* trigonal PbCa<sub>2</sub>CuSi<sub>2</sub>O<sub>8</sub> (space group #164), in the unit cell of BaCa<sub>2</sub>CuSi<sub>2</sub>O<sub>8</sub>: r2SCAN meta-GGA reflectance (589 nm) 10.95 %, refractive index at 589 nm 1.969, optical extinction coefficient at a wavelength of 589 nm 0.174, refractive index at 193 nm 2.485, optical extinction coefficient at a wavelength of 193 nm 0.804
* trigonal Ca<sub>2</sub>CoZnO<sub>2</sub>S<sub>2</sub> (space group #156): DFT (PBEsol) reflectance (589 nm) 14.05 %, refractive index at 589 nm 2.140, optical extinction coefficient at a wavelength of 589 nm 0.315, refractive index at 193 nm 2.259, optical extinction coefficient at a wavelength of 193 nm 1.448
* tetragonal Ti<sub>4</sub>N<sub>5</sub> (space group #87), +5.4% [110]/[001] shear strain: r2SCAN meta-GGA reflectance (589 nm) 39.82 %, refractive index at 589 nm 3.553, refractive index at 193 nm 2.161, optical extinction coefficient at a wavelength of 193 nm 1.973
* trigonal H<sub>2</sub>Ca<sub>2</sub>O<sub>3</sub> (space group #164), +1.6% strain along the [11-20] axis, no transverse cell relaxation: HSE06+BSE reflectance (589 nm) 8.738 %, refractive index at 589 nm 1.839
* tetragonal WRuCu (space group #107): OFR2 reflectance (589 nm) 54.63 %, refractive index at 589 nm 4.285, optical extinction coefficient at a wavelength of 589 nm 3.138, refractive index at 193 nm 1.284, optical extinction coefficient at a wavelength of 193 nm 2.861
* tetragonal YPtPO (space group #129), in the unit cell of LaPtPO: r2SCAN meta-GGA reflectance (589 nm) 20.64 %, refractive index at 589 nm 2.615, optical extinction coefficient at a wavelength of 589 nm 0.334, refractive index at 193 nm 2.225, optical extinction coefficient at a wavelength of 193 nm 1.268
* tetragonal SrAg<sub>2</sub>F<sub>8</sub> (space group #97): GW (G₀W₀@PBEsol) reflectance (589 nm) 5.005 %, refractive index at 589 nm 1.576, optical extinction coefficient at a wavelength of 589 nm 0.000, refractive index at 193 nm 2.016, optical extinction coefficient at a wavelength of 193 nm 0.167
* trigonal AgCuF<sub>6</sub> (space group #149), +1.2% [1-100]/[0001] shear strain: r2SCAN meta-GGA reflectance (589 nm) 40.02 %, refractive index at 589 nm 1.834, optical extinction coefficient at a wavelength of 589 nm 2.049, refractive index at 193 nm 0.783, optical extinction coefficient at a wavelength of 193 nm 0.191
* HfTa2TiO8 (space group P2/m): DFT (PBEsol) (remark: doubtful) reflectance (589 nm) 5.562 %, refractive index at 589 nm 1.613, optical extinction coefficient at a wavelength of 589 nm 0.068, refractive index at 193 nm 1.928, optical extinction coefficient at a wavelength of 193 nm 1.139
* monoclinic Sn<sub>6</sub>S<sub>2</sub>PoTe<sub>3</sub> (space group #12), +2.25% [010] uniaxial strain: SCAN reflectance (589 nm) 67.27 %, optical extinction coefficient at a wavelength of 589 nm 4.854, refractive index at 193 nm 1.222, optical extinction coefficient at a wavelength of 193 nm 1.425
* trigonal MgHg<sub>5</sub>SeTe<sub>5</sub> (space group #156): MS1 reflectance (589 nm) 37.79 %, refractive index at 589 nm 3.254, optical extinction coefficient at a wavelength of 589 nm 1.681, refractive index at 193 nm 1.473, optical extinction coefficient at a wavelength of 193 nm 2.163
* tetragonal Au<sub>2</sub>Ag<sub>2</sub>Ga (space group #127), -2% [110] uniaxial strain: r2SCAN meta-GGA reflectance (589 nm) 82.28 %, refractive index at 589 nm 0.894, optical extinction coefficient at a wavelength of 589 nm 4.074, refractive index at 193 nm 1.132, optical extinction coefficient at a wavelength of 193 nm 1.419
* MoIr (space group Pnma): r2SCAN meta-GGA reflectance (589 nm) 58.40 %, refractive index at 193 nm 1.237
* monoclinic HfZrI<sub>4</sub>Cl<sub>2</sub> (space group #5), under biaxial strain of -2% in the (001) plane: r2SCAN+D3(BJ) reflectance (589 nm) 11.32 %, refractive index at 589 nm 2.011, optical extinction coefficient at a wavelength of 589 nm 0.065, refractive index at 193 nm 2.136, optical extinction coefficient at a wavelength of 193 nm 0.952
* monoclinic AgAuS<sub>2</sub> (space group #12), +2.25% biaxial (010) strain at constant perpendicular cell length: r2SCAN+D3(BJ) reflectance (589 nm) 41.62 %, refractive index at 589 nm 2.971, optical extinction coefficient at a wavelength of 589 nm 2.142, refractive index at 193 nm 1.854, optical extinction coefficient at a wavelength of 193 nm 2.036
* monoclinic In<sub>3</sub>Ga<sub>4</sub>AlAs<sub>8</sub> (space group #6): DFT (PBEsol) reflectance (589 nm) 39.88 %, refractive index at 589 nm 4.298, optical extinction coefficient at a wavelength of 589 nm 0.727, refractive index at 193 nm 1.045, optical extinction coefficient at a wavelength of 193 nm 2.504
* monoclinic Mn<sub>2</sub>TaNbO<sub>8</sub> (space group #3): r2SCAN meta-GGA reflectance (589 nm) 20.43 %, refractive index at 589 nm 2.627, optical extinction coefficient at a wavelength of 589 nm 0.227, refractive index at 193 nm 1.858, optical extinction coefficient at a wavelength of 193 nm 1.387
* Zn2Hg2SSe2Te (space group Amm2): DFT (PBEsol) reflectance (589 nm) 33.99 %, refractive index at 589 nm 3.482, optical extinction coefficient at a wavelength of 589 nm 1.007, refractive index at 193 nm 2.027, optical extinction coefficient at a wavelength of 193 nm 2.140
* orthorhombic MgVO<sub>3</sub> (space group #63), -3% biaxial (010) strain at constant perpendicular cell length: r2SCAN meta-GGA reflectance (589 nm) 15.08 %, refractive index at 589 nm 2.259, optical extinction coefficient at a wavelength of 589 nm 0.143, refractive index at 193 nm 1.973, optical extinction coefficient at a wavelength of 193 nm 1.072
* La2Ir3RhGe4 (space group P-4m2), at 5 GPa: r2SCAN meta-GGA reflectance (589 nm) 51.95 %, refractive index at 589 nm 2.626, optical extinction coefficient at a wavelength of 589 nm 2.952, refractive index at 193 nm 2.135, optical extinction coefficient at a wavelength of 193 nm 1.835
* Sc4In3N7 (space group I4/mmm), at 3 GPa: HSE06 hybrid DFT reflectance (589 nm) 24.61 %, refractive index at 589 nm 2.969, optical extinction coefficient at a wavelength of 589 nm 0.023, refractive index at 193 nm 2.572, optical extinction coefficient at a wavelength of 193 nm 1.899
* trigonal Nb<sub>3</sub>Co<sub>2</sub>NiSi<sub>3</sub> (space group #156): DFT (PBEsol) reflectance (589 nm) 53.20 %, refractive index at 589 nm 4.865, optical extinction coefficient at a wavelength of 589 nm 2.679, refractive index at 193 nm 1.446, optical extinction coefficient at a wavelength of 193 nm 2.623
* Sr2Ir (space group Fm-3m): r2SCAN meta-GGA reflectance (589 nm) 37.94 %, refractive index at 589 nm 2.004, optical extinction coefficient at a wavelength of 589 nm 1.973, refractive index at 193 nm 1.416, optical extinction coefficient at a wavelength of 193 nm 1.713
* Ge3TeSSe4 (space group P3m1), lattice fixed to that of Pt3TeSSe4: r2SCAN+D3(BJ) reflectance (589 nm) 61.88 %, refractive index at 589 nm 2.677, optical extinction coefficient at a wavelength of 589 nm 3.817, refractive index at 193 nm 1.073, optical extinction coefficient at a wavelength of 193 nm 2.293